Calculated properties

* clean (110) surface of molybdenum, band of the symmetric Mo-B stretch of B bonded to four Mo (one mode per cell) at the reacting site after the step BH3 → BH2* + H*, 1.1 nm² surface cell: PBEsol (remark: the product may have lower forms) average interatomic distance in the bonds that stretch 2.330 Å
* oxygen vacancy with an added fluorine atom near the interface of amorphous Al2O3 deposited on β-Ga2O3(-201), 5.0 Å from interface 1 on the amorphous Al2O3 side: HSE06 (remark: one site in one model; a lower structure may be missing; not checked against measurements) passivation reaction energy (negative if exothermic) exchanging atoms with F2 molecules (Fermi level at mid-gap of β-Ga2O3) -3.36 eV, passivation reaction energy (negative if exothermic) from HF, releasing 1/2 H2 (Fermi level at mid-gap of β-Ga2O3) -0.46 eV
* the gas-phase silylation Ni(Me-amd)2 + SiH4 → Ni(Me-amd)(SiH3) + HMe-amd, HMe-amd: N,N'-dimethylacetamidine, Me-amd: N,N'-dimethylacetamidinate: ωB97M-V//ωB97X-D3(BJ) (remark: not checked against measurements; the saddle lies below the separated products; part of the path wasn't followed, so the barrier may be higher) Δ‡H at 298 K (singlet PES, referenced to separated reactants) 76.2 kJ mol⁻¹
* addition reaction OsO4 + H2S → OsO3(OH)(SH) in the gas phase: transition-state theory with Eckart tunneling on r2SCAN-D4//ωB97X-D3(BJ) (remark: not checked against measurements; may be far slower at low pressure) log10 of the bimolecular rate constant in cm³/(molecule·s) at 100 °C (high-pressure limit) -25.6, log10 of the bimolecular rate constant in cm³/(molecule·s) at 200 °C (high-pressure limit) -23.0, log10 of the bimolecular rate constant in cm³/(molecule·s) at 300 °C (high-pressure limit) -21.2, log10 of the bimolecular rate constant in cm³/(molecule·s) at 400 °C (high-pressure limit) -19.9